the gas-phase ion-pair formation e⁻ + GeMeI2 → GeI2⁻ + CH3⁺ + e⁻
functional: ωB97M-V//ωB97X-D3(BJ)
remark: not checked against measurements
thermodynamic threshold (T = 0 K): 9.25 eV

the gas-phase dissociative electron attachment e⁻ + SeEtF → SeEt + F⁻
functional: B2GP-PLYP-D3(BJ)//ωB97X-D3(BJ)
remark: not checked against measurements
thermodynamic threshold (T = 0 K): 0.06 eV

gas-phase DI channel e⁻ + SiHF → 2e⁻ + SiF⁺ + H
functional: B2GP-PLYP-D3(BJ)//ωB97X-D3(BJ)
remark: not checked against measurements
thermodynamic threshold (T = 0 K): 10.39 eV

gas-phase dissociative ionization e⁻ + RhCp(NCMe) → Rh(NCMe) + Cp⁺ + 2 e⁻, NCMe: acetonitrile
functional: B2GP-PLYP-D3(BJ)//ωB97X-D3(BJ)
remark: not checked against measurements
thermodynamic threshold (T = 0 K): 11.37 eV

gas-phase ion-pair formation e⁻ + Zn(OtBu)2 → Zn(OtBu)⁻ + OtBu⁺ (rearranged) + e⁻
functional: B2GP-PLYP-D3(BJ)//ωB97X-D3(BJ)
remark: not checked against measurements
thermodynamic threshold (T = 0 K): 7.95 eV

gas-phase DI channel e⁻ + NbOCl₃ → 2e⁻ + NbOCl₂⁺ + Cl
functional: CCSD(T)//ωB97X-D3(BJ)
remark: not checked against measurements; some of this molecule's thresholds have a large triples correction
thermodynamic threshold (T = 0 K): 13.12 eV

gas-phase ion-pair formation e⁻ + TiCl3(acac) → TiCl3⁻ + acac⁺ (rearranged) + e⁻, acac: acetylacetonato
functional: r2SCAN-D4//ωB97X-D3(BJ)
remark: not checked against measurements
thermodynamic threshold (T = 0 K): 10.66 eV

the gas-phase dissociative electron attachment e⁻ + MgI(OH) → MgI + OH⁻
functional: B2GP-PLYP-D3(BJ)//ωB97X-D3(BJ)
remark: not checked against measurements
thermodynamic threshold (T = 0 K): 2.80 eV